Calculated properties

WC gives orthorhombic NiW2Fe2 in Cmmm, no. 65 (remark: doubtful: it includes the strain energy of another functional's geometry) a ΔE_mix vs. Fmmm Fe4Ni and Fmmm W4Ni of 80.18 meV per atom.